Computed values

1. Pb4Bi2Se7 (R-3m): HSE06 calculated E$_g$ (direct) 0.82 eV, bandgap calculated with spin–orbit coupling (SOC) 0.26 eV
2. Heusler AlZrPd$_2$: r²SCAN mean atomic volume 16.6 Å³ per atom
3. tetragonal GaHg$_2$AgTe$_4$ (I$\bar{4}$2m, no. 121), neutral vacancy on the Ga sublattice (V$_{\mathrm{Ga}}$): r²SCAN+rVV10 vacancy-induced change in total magnetic moment 0.00 Bohr magnetons
4. monoclinic Cu$_3$Pd$_4$ (C2/m, no. 12), (001) surface plane: r²SCAN (remark: perhaps lowered by a distortion) surface energy σ 1.53 J/m²
5. Be2Si2AsP3 (C2), interstitial Ga: r²SCAN, against HSE06's band edges depth of the defect's deepest level from the nearer band edge 0.31 eV
6. monoclinic HgTl$_2$Cl$_8$ (C2/m, no. 12): r²SCAN+rVV10 mass density 4.95 g cm⁻³, energy relative to competing phases 23 meV per atom, cohesion energy 2.34 eV per atom
7. orthorhombic AlTi$_3$N (Cmcm, no. 63): r²SCAN calculated band-gap energy 0.00 eV
8. monoclinic OsTa$_{11}$Si$_{24}$ (C2, no. 5): r²SCAN shear modulus 154 GPa, Young's modulus 367 GPa
9. Ta2NbAu2 (I4/mmm): r²SCAN mass density 16.05 g cm⁻³, energy relative to competing phases -1 meV per atom, cohesion energy 5.97 eV per atom, DOS(E$_F$) 0.63 per eV per atom
10. hexagonal V$_5$Ge$_3$C (P6$_3$/mcm, no. 193): r²SCAN shear modulus 108 GPa, Young's modulus 258 GPa
11. hexagonal Ta$_5$Si$_3$N (P6$_3$/mcm, no. 193), (11$\bar{2}$2) surface plane: r²SCAN WF 4.26 eV
12. orthorhombic Ta$_2$HfC$_2$ (Immm, no. 71), (103) surface plane: r²SCAN (remark: on (103), O nearest to Hf and Ta, H to Hf) energy barrier for H$_2$O dissociation from the molecularly adsorbed state (r²SCAN) 0.33 eV, TS energy for H$_2$O bond scission calculated with the r2SCAN meta-GGA -0.416 eV